Simulation summary

Crystal; Space group; Method; Result
Ca2Pt3As; R-3m; DFT (r2SCAN); DOS at EF with SOC 0.37 per eV per atom
Yb3Cu4Ge4; Immm; DFT (r2SCAN); DOS at EF with SOC 1.62 per eV per atom
TaNb3In2C2; P3m1; DFT (r2SCAN); DOS at EF with SOC 0.42 per eV per atom
Ag3Au2Zn2; Immm; DFT (r2SCAN); DOS at EF with SOC 0.31 per eV per atom
Rb4InNp3S8; R-3m; r²SCAN+rVV10; DOS at EF with SOC 0.23 per eV per atom
HgGaI; P3m1; r²SCAN+rVV10; DOS at EF with SOC 0.05 per eV per atom
Y2RhIrGa2; Pmc21; DFT (r2SCAN); DOS at EF with SOC 0.65 per eV per atom
FePt12Al3; P4/mmm; DFT (r2SCAN); "DOS at EF with SOC 0.69 per eV per atom; E_coh with spin-orbit coupling 5.41 eV per atom"
Y4Al3Sn; Pmm2; DFT (r2SCAN); DOS at EF with SOC 0.58 per eV per atom
AuGeP2; I-42d; DFT (r2SCAN); DOS at EF with SOC 0.48 per eV per atom
SrLaAu2; Fm-3m; DFT (r2SCAN); DOS at EF with SOC 0.81 per eV per atom
Nb2AuZn; P21/m; DFT (r2SCAN); DOS at EF with SOC 0.81 per eV per atom